{"formula": "MnTl2GeCl6", "sg": "R-3", "case": "(10-10)-oriented surface, film thickness 8.3 Å", "xc": "HSE", "remark": "not the ground state", "conduction band minimum below the vacuum level [eV]": 2.5}
{"formula": "AuYO2", "sg": "R-3m", "case": "neutral yttrium self-interstitial, 28 atoms per supercell", "xc": "HSE", "theoretical maximum bandgap in the neighbourhood of the Fermi energy [eV]": 0.707, "theoretical energy gap between occupied and unoccupied states [eV]": 0.000}